DFT results

compound & case & theory & remark & pKa value at 25 °C \\
\hline
loss of H⁺ and H₂O from [Fe(C₄H₅O₆)(H₂O)₄]⁺ to give [Fe(C₄H₄O₆)(H₂O)₃] in water & ligand, in any protonation state: L-tartrate & ωB97M-V/C-PCM//B3LYP-D4 with no outer waters and a literature proton hydration energy & the same calculation in ωB97M-V/SMD missed its lab check & -1.6 \\
solution equilibrium [Ba(C₂HO₄)(H₂O)₇]^+ + H₂O <=> [Ba(C₂O₄)(H₂O)₈] + H^+ (water as solvent) & ligand, in any protonation state: oxalate & r2SCAN-D4/SMD//B3LYP-D4 with 12 explicit outer waters & the same calculation in ωB97M-V/SMD missed its lab check; the method's mean absolute error on like measurements is 2.6 log units & 2.2 \\